First-principles data

We ran TASK on Nb on the Ti site in ZrTiSe₃Te in P3m1, #156 (1/4 substitution) and found that its N(E) within ~0.4 eV of E_F is 0.334 states/eV per atom.

We ran DFT-PBEsol on a neutral Fe-on-Pd antisite in PdFeCl₄ in I4̄, #82 (24-atom cell, μ_i = μ_i(pure element)) and found that its E_form is 0.4 eV.

We ran DFT-PBEsol on Sb on the P site (4-fold site) in Sr₂MnPt₇P₃ in F222, #22 (1/6 substitution) and found that its ΔE_sub is 1.4 eV.

When a nanosheet of Ge₆SnSe₈ in R3̄, #148 (1L nanosheet) is calculated with DFT-HSE06, the electron affinity (EA) is 4.5 eV.